DFT results

Crystal	Case	Functional	Remark	E_onset (O K-edge, σ = 0.25 Mb) [eV]	Spectral centroid Ec of the oxygen K-edge absorption in the range 528 to 548 eV [eV]	O K-edge NEXAFS peak position (1st of 4) [eV]	O K-edge XAS peak position (peak 2 of 4) [eV]	Energy of the 3rd of 4 peaks in the O K-edge XAS spectrum [eV]	O K-edge NEXAFS peak position (4th of 4) [eV]
melt-quenched amorphous InGaZnO4 (quench rate 270 K/ps)	O atom (of a hydroxyl; neighbours Zn at 1.97 Å (which has 5 O), In at 2.13 Å (6 O); H at 0.984 Å; 0.98 Å from the defect) at interstitial H (charge +1; as a hydroxyl; nearest metals Zn at 2.3 Å, In at 2.6 Å, Ga at 2.6 Å, Zn at 2.7 Å and In at 3.0 Å), 1 eV broadening, energy scale calibrated to ZnO's measured peak	r2SCAN with half a core hole	such values missed their lab check; a learned potential made the glass	532.63	540.10	535.3	539.2	541.7	545.3